hydroxylated α-cristobalite SiO2(101) (single silanols, 4.9 OH/nm²), reaction O-H* + GeMe4 → O-GeMe3* + CH4 (first ligand exchange), lateral cell size 1.63 nm² / HSE06-D3(BJ)//r²SCAN+rVV10 with a ωB97M-V cluster correction (remark: r2SCAN+rVV10 missed its lab check on barriers) / activation barrier (from the adsorbed state): 1.73 eV / transition-state energy (relative to the separated reactants): 1.22 eV / reverse barrier (from the adsorbed products): 2.60 eV / overall barrier (largest rise from any state to a later one, desorption included): 1.73 eV
(111) surface of silicon with one F atop every top-layer Si atom, etch step (*Si)SiF3 + F2(g) → *SiF + SiF4(g) (F2 breaking the last Si-Si back bond; once the site has reacted with 2 F2), A = 1.15 nm² per surface cell / rev-vdW-DF2//r²SCAN+rVV10 (remark: r2SCAN+rVV10 missed its lab check on barriers; a higher saddle may lie on the way; a lower path may exist; an adsorbed atom starts beneath the surface; other bonds change too; the etchant has already bound at the start; the saddle may be that of another motion) / activation barrier (from an intermediate): 1.29 eV / transition-state energy (relative to the separated reactants): 0.12 eV
clean (001) surface of silicon with 2×1 periodicity, reaction Ge2H6(g) → Ge2H5* + H* (dissociative adsorption) at the two atoms of one dimer (bare Ge and bare Ge), lateral cell area of 2.36 nm² / rev-vdW-DF2//r²SCAN+rVV10 (remark: r2SCAN+rVV10 missed its lab check on barriers; a barrierless path may exist) / activation barrier (from the adsorbed state): 0.63 eV / transition-state energy (relative to the separated reactants): -0.04 eV / reverse barrier: 1.80 eV / overall barrier (largest rise from any state to a later one): 0.63 eV
hydroxylated monoclinic-phase HfO2 (-111), OH site density 2.3 per nm² terminal plus 2.3 per nm² bridging, reaction (O)2Hf(NEtMe)2* + H2O → (O)2Hf(NEtMe)(OH)* + HNEtMe (co-reactant's ligand exchange; following O-H* + Hf(NEtMe)4 → O-Hf(NEtMe)3* + HNEtMe and then O-H* + O-Hf(NEtMe)3* → (O)2Hf(NEtMe)2* + HNEtMe; the grafted Hf is bonded to three O of the surface), lateral cell area of 1.31 nm² / ωB97M-V//r²SCAN+rVV10 (remark: r2SCAN+rVV10 missed its lab check on barriers) / activation barrier (from the adsorbed state): 0.92 eV / transition-state energy (relative to the separated reactants): -0.39 eV / reverse barrier (from the adsorbed products): 0.85 eV / overall barrier (largest rise from any state to a later one, desorption included): 1.54 eV